| compound | symmetry | theory | result |
|---|---|---|---|
| OsIrBaO6 | Imma | HSE | calculated least direct gap 0.28 eV |
| CuAgBr6 | P-1 | r2SCAN+rVV10 | volume 30 Å³ per atom |
| C17H13NO5 | P-1 | r2SCAN+rVV10 shifted to the HSE06 gap | refractive index at long wavelengths 1.97; electronic permittivity 3.88; refractive index at 589 nm 2.18; birefringence at long wavelengths 0.863; birefringence at 589 nm 1.274; onset of direct absorption at 1 per μm 2.81 eV |
| Cd2BaRb2Se4 | C2/m | r2SCAN+rVV10 | electrons per atom (filled shells, Se 4p) 5.3; band centre from the valence band top (filled shells, Se 4p) -1.52 eV |
| Sn8Co | P-62m | r²SCAN | bulk modulus 50 GPa |
| SnCdAg2Te4 | I-42m | r2SCAN+rVV10 | mean Bader basin volume (Ag) 25.3 Å³; mean Bader basin volume (Cd) 24.9 Å³; mean Bader basin volume (Sn) 26.6 Å³; mean Bader basin volume (Te) 41.1 Å³ |
| PdMgBa6 | Amm2 | r²SCAN | shear modulus 5.1 GPa; Young's modulus 13.1 GPa; Poisson ratio 0.29; density 3.78 g/cm³; hydrostatic bulk modulus 10.3 GPa; universal anisotropy index 1.5 |
| CrW3Ta4 | P4/mmm | r²SCAN | interband ε2 (3 eV) 19; interband ε2 (5 eV) 21 |
| Zn5Ni2Ca | Immm | r²SCAN | nearest neighbours (Ni–Zn) 2.33 Å; nearest neighbours (Ca–Ni) 3.03 Å |
| DyIr2B2 | Fddd | r²SCAN | unscreened plasma energy of free electrons 4.26 eV; least unscreened plasma energy over polarisations 3.56 eV; lowest plasmon 17.53 eV; sunlight absorbed by an opaque piece 52 %; daylight through a 10 nm film 38 %; width of hyperbolic range 0.00 eV |
| Ga2Rh4NiFe | P4/mmm | r²SCAN | field gradient Vzz (Fe) -0.46 ×10²¹ V/m²; field gradient's asymmetry (Fe) 0.00; field gradient Vzz (Ni) -6.52 ×10²¹ V/m²; field gradient's asymmetry (Ni) 0.00; quadrupole coupling size (Ni) 25.6 MHz; highest NQR line (Ni) 12.8 MHz |
| VTl2RbI6 | R3 | r2SCAN+U+rVV10 | net magnetic moment 0.2 μB per atom |